First-principles data

Q: What does r2SCAN give for Pb3P4O13 (P-1)?
A: The vibrational Helmholtz energy A_vib at 50 K is 84 meV/atom, the vibrational Helmholtz energy A_vib at 100 K is 82 meV/atom, the vibrational Helmholtz energy A_vib at 200 K is 69 meV/atom, the vibrational Helmholtz energy A_vib at 298 K is 50 meV/atom, the vibrational Helmholtz energy A_vib at 600 K is -40 meV/atom and the vibrational Helmholtz energy A_vib at 1000 K is -212 meV/atom.

Task: estimate the r2SCAN result for LaSF (P4/nmm) (at 300 K).
Answer: frequency below which phonons contribute 50% of κ_L in 100 nm grains 83 cm^-1 and frequency below which phonons contribute 90% of κ_L in 100 nm grains 209 cm^-1

Q: What does r2SCAN give for Li8N2Te (I4_1md) (remark: signs depend on the cell's orientation)?
A: The e15 is 0.43 C/m2, the e31 is 0.12 C/m2 and the e33 is 0.05 C/m2.

Q: What does r2SCAN give for Cd2ZnS3 (Imm2) (remark: signs depend on the cell's orientation)?
A: The d15 is 8.5 pC/N, the d24 is -8.6 pC/N, the d31 is 3.4 pC/N, the d32 is -4.1 pC/N and the d33 is 0.9 pC/N.

Q: What does r2SCAN + spin-orbit coupling give for Hf2Pd2InBi (I-42d) (remark: The undoped crystal's own electrons and holes change the coefficient by 10 μV/K or more up to 10¹⁹ per cm³ at 600 K and up to 10²⁰ at 900 K, and the second set's often at heavier doping and lower temperature too. Those values, of which some even have their sign reversed, hang on the gap, and on giving electrons and holes the same relaxation time. HSE06 gives these bands a gap of 0.46 eV)?
A: The Seebeck coefficient S (undoped, DOS scattering, 300 K) is -397 μV/K, the Seebeck coefficient S (undoped, DOS scattering, 600 K) is -156 μV/K and the Seebeck coefficient S (undoped, DOS scattering, 900 K) is -101 μV/K.

Task: estimate the r2SCAN+rVV10 result for In2SiS3 (P-1).
Answer: In-projected ⟨ω_ph⟩ 55 cm^-1, Si-projected ⟨ω_ph⟩ 384 cm^-1 and S-projected ⟨ω_ph⟩ 225 cm^-1

Q: What does HSE06 + spin-orbit coupling give for holes in the valence band of barium strontium tungsten oxide Ba2SrWO6 (C2/m)?
A: The peak thermoelectric power factor per relaxation time at 300 K is 14 ×10¹⁰ W/(m K² s), the peak thermoelectric power factor per relaxation time at 600 K is 21 ×10¹⁰ W/(m K² s) and the peak thermoelectric power factor per relaxation time at 900 K is 25 ×10¹⁰ W/(m K² s).

Q: What does r2SCAN + spin-orbit coupling give for Cd2TeSe (I-42d) (remark: The undoped crystal's own electrons and holes change the coefficient by 10 μV/K or more up to 10¹⁸ per cm³ at 900 K, and the second set's often at heavier doping and lower temperature too. Those values hang on the gap, and on giving electrons and holes the same relaxation time. r2SCAN usually makes a gap too narrow. HSE06 gives these bands a gap of 1.27 eV)?
A: The n_i(600 K) is 1.9e+15 cm⁻³ and the n_i(900 K) is 7.2e+16 cm⁻³.